Calculated properties

According to OFR2, Ta3Ir2PdGaAlIn (space group Pm, #6) (+1.5% [001] uniaxial strain, lateral dimensions fixed) has a density of electronic states g(E) within roughly 0.2 eV on either side of the Fermi level of 0.457 states/eV per atom.
At the vdW-DF3-opt1 level, Pt2NiAg3 (space group C2/m) shows a density of electronic states g(E) within roughly 0.2 eV on either side of the Fermi level of 0.625 states/eV per atom.
According to r2SCAN, CoNi4 (space group I4/m, #87) has a density of electronic states g(E) within roughly 0.2 eV on either side of the Fermi level of 1.148 states/eV per atom, a spin polarization near EF of -75.41 % and a maximum spin magnetic moment on a single atom of 1.998 Bohr magnetons.
According to HSE03, Nb3Pd2 (space group I4/mmm, #139) has a density of electronic states g(E) within roughly 0.2 eV on either side of the Fermi level of 0.659 states/eV per atom.
At the PBEsol level, PdZn7 (space group Fm-3m, #225) shows a density of electronic states g(E) within roughly 0.2 eV on either side of the Fermi level of 0.238 states/eV per atom.
At the r2SCAN level, NbRh5 (space group Cmmm, #65) (-2.4% biaxial strain parallel to (010)) shows a density of electronic states g(E) within roughly 0.2 eV on either side of the Fermi level of 0.783 states/eV per atom, a strain-induced change in total energy of 24.33 meV per atom and a half-trace of the in-plane stress tensor (compression negative) of -11.40 GPa.
At the optB88-vdW level, Ni3CuIn2 (space group P3m1, #156) (keeping the Au3CuIn2 lattice) (remark: doubtful: a control may not isolate what it is meant to, or may not be quite as described) shows a density of electronic states g(E) within roughly 0.2 eV on either side of the Fermi level of 1.147 states/eV per atom and a maximum spin magnetic moment on a single atom of 0.005 Bohr magnetons.
According to OFR2, ZrPt3 (space group I4/mmm) (on the lattice of ZrAl3) has a density of electronic states g(E) within roughly 0.2 eV on either side of the Fermi level of 0.465 states/eV per atom and an average Fermi velocity of 4.769 10⁵ m/s.
According to r2SCAN+D3(BJ), LuLiSn2 (space group P4/nmm) has a density of electronic states g(E) within roughly 0.2 eV on either side of the Fermi level of 0.488 states/eV per atom.
According to vdW-DF3-opt1, La2Pt (space group R-3m) has a density of electronic states g(E) within roughly 0.2 eV on either side of the Fermi level of 1.176 states/eV per atom and an average Fermi velocity of 3.580 10⁵ m/s.
According to HSE06, Sc4P3S (space group Cmmm, #65) (+0.8% biaxial strain parallel to (100)) has a density of electronic states g(E) within roughly 0.2 eV on either side of the Fermi level of 0.181 states/eV per atom.
At the r2SCAN+rVV10 level, YCo2NiGa4 (space group R-3m, #166) (uniaxial [0001] strain of -1.5%) shows a density of electronic states g(E) within roughly 0.2 eV on either side of the Fermi level of 0.523 states/eV per atom, a strain-induced change in total energy of 1.615 meV per atom and a uniaxial stress (tension positive) of -2.366 GPa.